Q: What does the Bethe-Salpeter equation (on r²SCAN's bands) give for Sr3Ca2SnS6 (P1) (gap: G0W0)?
A: The energy of the first bright exciton relative to the lowest singlet is 0.000 meV and the offset above S_1 of the lowest singlet exciton that is not optically dark is 0.000 meV.

Task: estimate the the Bethe-Salpeter equation (on r²SCAN's bands) result for Ca4GeSeS4 (I4, no. 79) (gap: G0W0).
Answer: energy of the first bright exciton relative to the lowest singlet 0.000 meV and offset above S_1 of the lowest singlet exciton that is not optically dark 0.000 meV